DFT results

[DFT-r2SCAN] Y₆Pt₂S (P2₁/c): plasma frequency = 1.71 eV, square root of the mean-square Fermi velocity = 1.87 ×10⁵ m/s, ρλ = 34.6 ×10⁻¹⁶ Ω m², minimum plasma frequency = 1.54 eV, largest principal value of ω_p = 1.79 eV, ρλ along the most favorable axis = 31.6 ×10⁻¹⁶ Ω m²
[DFT-r2SCAN] Zr₂RuIn (P2/m): plasma frequency = 3.35 eV, square root of the mean-square Fermi velocity = 3.59 ×10⁵ m/s, ρλ = 16.8 ×10⁻¹⁶ Ω m², minimum plasma frequency = 2.77 eV, largest principal value of ω_p = 3.89 eV, ρλ along the most favorable axis = 13.6 ×10⁻¹⁶ Ω m²
[DFT-r2SCAN] V₅MnRu₄ (P4/mmm): plasma frequency = 4.69 eV, square root of the mean-square Fermi velocity = 3.50 ×10⁵ m/s, ρλ = 8.51 ×10⁻¹⁶ Ω m², minimum plasma frequency = 3.53 eV, largest principal value of ω_p = 5.17 eV, ρλ along the most favorable axis = 6.98 ×10⁻¹⁶ Ω m²
[r²SCAN+rVV10] Ta2CSe2 (R-3m): plasma frequency = 3.32 eV, square root of the mean-square Fermi velocity = 6.61 ×10⁵ m/s, ρλ = 30.9 ×10⁻¹⁶ Ω m², minimum plasma frequency = 1.15 eV, largest principal value of ω_p = 3.98 eV, ρλ along the most favorable axis = 21.5 ×10⁻¹⁶ Ω m²
[DFT-r2SCAN] Nb₇Ga₃ (C2/m): plasma frequency = 2.83 eV, square root of the mean-square Fermi velocity = 2.92 ×10⁵ m/s, ρλ = 19.7 ×10⁻¹⁶ Ω m², minimum plasma frequency = 2.58 eV, largest principal value of ω_p = 2.96 eV, ρλ along the most favorable axis = 18.3 ×10⁻¹⁶ Ω m²
[DFT-r2SCAN] Rb₄NaMg₃F₁₂ (Im3̄m): plasma frequency = 0.84 eV, square root of the mean-square Fermi velocity = 0.74 ×10⁵ m/s, ρλ = 54.4 ×10⁻¹⁶ Ω m², current spin polarisation P = -100 %
[DFT-r2SCAN] La7Zn (Fm-3m): plasma frequency = 3.13 eV, square root of the mean-square Fermi velocity = 3.37 ×10⁵ m/s, ρλ = 18.1 ×10⁻¹⁶ Ω m²
[DFT-r2SCAN] Sc₆Pd₅Zn (Cmmm): plasma frequency = 5.16 eV, square root of the mean-square Fermi velocity = 5.48 ×10⁵ m/s, ρλ = 10.6 ×10⁻¹⁶ Ω m², minimum plasma frequency = 5.00 eV, largest principal value of ω_p = 5.31 eV, ρλ along the most favorable axis = 9.98 ×10⁻¹⁶ Ω m²
[DFT-r2SCAN] Rh₄PtZn₂Ga (P4/mmm): plasma frequency = 4.34 eV, square root of the mean-square Fermi velocity = 3.34 ×10⁵ m/s, ρλ = 9.72 ×10⁻¹⁶ Ω m², minimum plasma frequency = 4.17 eV, largest principal value of ω_p = 4.42 eV, ρλ along the most favorable axis = 9.45 ×10⁻¹⁶ Ω m²
[DFT-r2SCAN] ZrTi2C3 (P-3m1): plasma frequency = 3.61 eV, square root of the mean-square Fermi velocity = 6.41 ×10⁵ m/s, ρλ = 25.4 ×10⁻¹⁶ Ω m², minimum plasma frequency = 3.56 eV, largest principal value of ω_p = 3.71 eV, ρλ along the most favorable axis = 23.5 ×10⁻¹⁶ Ω m²
[DFT-r2SCAN] Y2ScAgO (P4/mmm): plasma frequency = 2.89 eV, square root of the mean-square Fermi velocity = 2.80 ×10⁵ m/s, ρλ = 17.6 ×10⁻¹⁶ Ω m², minimum plasma frequency = 2.59 eV, largest principal value of ω_p = 3.03 eV, ρλ along the most favorable axis = 16.4 ×10⁻¹⁶ Ω m²
[DFT-r2SCAN] Sr₂Ir₂In₃Sn (Cm): plasma frequency = 3.61 eV, square root of the mean-square Fermi velocity = 5.11 ×10⁵ m/s, ρλ = 20.2 ×10⁻¹⁶ Ω m², minimum plasma frequency = 2.61 eV, largest principal value of ω_p = 4.19 eV, ρλ along the most favorable axis = 15.3 ×10⁻¹⁶ Ω m²
[DFT-r2SCAN] Ti₂VAu (Ama2): plasma frequency = 2.19 eV, square root of the mean-square Fermi velocity = 2.19 ×10⁵ m/s, ρλ = 24.1 ×10⁻¹⁶ Ω m², minimum plasma frequency = 1.55 eV, largest principal value of ω_p = 2.86 eV, ρλ along the most favorable axis = 14.7 ×10⁻¹⁶ Ω m²
[DFT-r2SCAN] Sc₃Ir₂Sn₃ (P6̄2m): plasma frequency = 4.03 eV, square root of the mean-square Fermi velocity = 5.84 ×10⁵ m/s, ρλ = 19.7 ×10⁻¹⁶ Ω m², minimum plasma frequency = 3.31 eV, largest principal value of ω_p = 5.18 eV, ρλ along the most favorable axis = 13.8 ×10⁻¹⁶ Ω m²
[DFT-r2SCAN] Zr₂BiP (R3m): plasma frequency = 1.31 eV, square root of the mean-square Fermi velocity = 3.90 ×10⁵ m/s, ρλ = 120 ×10⁻¹⁶ Ω m², minimum plasma frequency = 1.06 eV, largest principal value of ω_p = 1.42 eV, ρλ along the most favorable axis = 105 ×10⁻¹⁶ Ω m²
[DFT-r2SCAN] TbNi₄P₂ (P4₂/mnm): plasma frequency = 2.71 eV, square root of the mean-square Fermi velocity = 2.22 ×10⁵ m/s, ρλ = 16.6 ×10⁻¹⁶ Ω m², minimum plasma frequency = 2.48 eV, largest principal value of ω_p = 3.11 eV, ρλ along the most favorable axis = 13.0 ×10⁻¹⁶ Ω m²